{"formula": "rock-salt TiN", "sg": "Fm-3m", "xc": "r²SCAN0", "remark": "the same as its TO mode, since it is a metal in this method", "LO phonon at Γ [cm⁻¹]": 554}